Simulation summary

- benzaldehyde adsorbed on Si(100)-(2×1), with one H on each dimer atom, coverage 0.85 per nm², reacted: C7H7O (with H from the surface, on Si): r2SCAN+rVV10 (remark: not checked against measurements; other products may be lower) reactive adsorption energy from the gas (negative if exothermic) -1.74 eV
- interstitial O in amorphous In-Ga-Zn oxide (In:Ga:Zn = 4:2:3), at a site where it rests at charge 0 as a peroxide ion, with O bonded to Zn at 1.91 Å, Zn at 2.05 Å, and O bonded to In at 2.13 Å, In at 2.28 Å, In at 2.52 Å: HSE (remark: a learned potential made the glass; not checked against measurements, and a related check on crystals missed; a single hole may be bound too weakly; one site in one model) transition level below conduction band (0/-1) -0.48 eV, transition level below conduction band (-1/-2) 1.06 eV, transition level above valence band (0/-1) 2.57 eV, transition level above valence band (-1/-2) 1.03 eV
- amorphous In-Ga-Zn oxide (In:Ga:Zn = 5:1:3), O atom (bonded to 1 In and 3 Zn; 2.76 Å from the defect) at an O vacancy (charge +2; the missing O was bonded to 1 In, 1 Ga and 2 Zn; nearest metals Zn at 2.0 Å, Zn at 2.3 Å, In at 2.6 Å, Ga at 2.9 Å and Ga at 3.2 Å): LAK on r2SCAN geometries (remark: such values missed their lab check; a learned potential made the glass; includes a lasting rearrangement of the glass) quadrupole coupling C_Q of ¹⁷O -2.63 MHz
- Sn(NMe2)4 adsorbed on amorphous Si3N4 with 4.3 NH2 and 4.3 NH per nm², coverage 0.86 per nm², intact: rev-vdW-DF2//r2SCAN+rVV10 (remark: not checked against measurements; partly dissociated, with a bond stretched by over 18%; one small patch, and a learned potential made the glass; the surface is metastable, as it has a lower form; a bond of the surface opens) adsorption energy (negative if bound) -1.51 eV
- aqueous conversion of [Bi(C3H4N2)(OH)(H2O)4]²⁺ (pentagonal pyramidal, singlet, ligand bound by 1 ring N, protonated at ring N) to [Bi(C3H4N2)(OH)(H2O)6]²⁺ (dodecahedral, singlet, ligand bound by 1 ring N, protonated at ring N), balanced by liquid water; ligand, in any protonation state: pyrazole: ωB97M-V/SMD//B3LYP-D4 with 12 explicit outer waters and a learned potential's vibrations (remark: not checked against measurements; unsure by about 10 kJ/mol) standard Gibbs energy change at 25 °C 6.0 kJ/mol
- F adsorbed on free-standing single-layer GaS: HSE (remark: the same atoms are lower as another defect; not checked against measurements) binding energy of the free neutral atom to the sheet (positive if bound) 2.25 eV
- α-Al$_2$O$_3$ (R$\bar{3}$c, rhombohedral), point defect $\mathrm{Pd_{i}}$: DD-RSH-CAM (remark: a lower state may be missing; less sure for a partly filled d or f shell; the host's gap may be too wide; this method missed its lab check) transition level above valence band (+2/+1) 4.82 eV, transition level below conduction band (+2/+1) 5.16 eV, transition level above valence band (+1/0) 5.73 eV, transition level below conduction band (+1/0) 4.25 eV, transition level above valence band (0/-2) 8.28 eV, transition level below conduction band (0/-2) 1.70 eV
- unsupported 6-cation-layer (100) slab cleaved from ferroelectric o-ZrO$_2$ (Pca21), polar axis c, with 4 H2O taken up on each face per 26 Å² cell: PBEsol on r2SCAN+rVV10 geometries (remark: the same calculation in r2SCAN+rVV10 missed its lab check) surface energy (mean of both faces, relative to the crystal and free H2O at 0 K) -1.07 J/m2, energy change from the bare film (per H2O taken up, negative if favorable) -1.014 eV
- (Ca, Ti)-codoped w-AlN with Ca on 8.33% and Ti on 8.33% of cation sites, (0001) film at -2% biaxial strain, one quasi-random Al40Ca4Ti4N48 cell, single domain: LDA (remark: not checked against measurements) piezoelectric constant e33 1.40 C/m², piezoelectric constant e31 -0.69 C/m², piezoelectric constant e15 -0.51 C/m², piezoelectric constant e31,f of a clamped film -1.22 C/m²
- NH$_2$/NH$_3$-terminated AlN(0001) (3:1 ratio, all surface Al atoms capped), band of the Al-N stretch of NH2 bonded to Al (mixed with the motion of the slab's own bonds; wag of NH2 bonded to Al; the lower in wavenumber of 2 such; 11 modes per cell), 1.0 nm² cell: GGA-PBEsol (remark: the slab has an unscreened polarization field) harmonic wavenumber (intensity-weighted mean) 640 cm-1
- Co (P63/mmc), cleavage through a sheet of interstitial H in the (0001) plane, 6.37 H per nm² or 1 per 3 primitive cells of the plane, neutral cell, cut between atomic planes 1.98 Å apart: GGA-PBEsol (remark: not checked against measurements) change in the rigid work of separation per H atom (from the pure crystal's) -0.63 eV, peak traction (in rigid separation) 33.8 GPa, relative change in the peak traction (from the pure crystal's) -7.2 %
- cyclo[C(CH3)CH2CH2CH2CH2] adsorbed on Ir(111): optB88-vdW//rev-vdW-DF2 (remark: the same calculation in rev-vdW-DF2 missed its lab check) formation energy (against CH4(g) and H2(g)) 3.73 eV
- AlF$_3$ in the amorphous phase, reaction Al(NMe2)* + 2 F* → Al vacancy + AlF2(NMe2)(g) at a top Al atom (originally bonded to 5 F), 1.39 nm² cell: ωB97M-V//r2SCAN+rVV10 (remark: not checked against measurements; one site of one small amorphous model) desorption energy of the etch product 4.20 eV
- InGaZnO4 (R3m) with Ge on 25% of the Zn sites (3.1×10²¹ cm⁻³), crystal with Ga and Zn in separate layers, periodic array of neutral dopants, at the undoped r2SCAN lattice, no spin-orbit coupling: LAK on r2SCAN geometries (remark: the same calculation in HSE06 missed its lab check) optical effective mass of the electrons 0.728 m_e, unscreened plasma energy 3.41 eV
- hydroxylated m-HfO$_2$($\bar{1}$11) slab with 2.3 singly coordinated and 2.3 bridge-bonded OH groups per nm² of surface, C atom (bonded to 3 H and C) of intact adsorbed Si(nPr)Cl3, coverage 0.76 per nm²: HSE06 ΔSCF on r2SCAN+rVV10 geometries (remark: not checked against measurements; at best metastable, as a reacted form is lower) core-level C 1s binding-energy shift (relative to C bonded to 3 H and C in gaseous Si(nPr)Cl3) -0.85 eV
- Cu(CH$_3$NC(CH$_3$)NCH$_2$)* → Cu* + CH$_3$NC(CH$_3$)NCH$_2$* on θ-CuAl$_2$(001) (Al termination): harmonic transition-state theory on r2SCAN+rVV10//rev-vdW-DF2 (remark: the same calculation in rev-vdW-DF2 missed its lab check on barriers; the surface itself rearranges; no saddle, as the path falls straight to the products) log10 of the backward rate constant in s⁻¹ (300 °C, per site at unit coverages) 6.1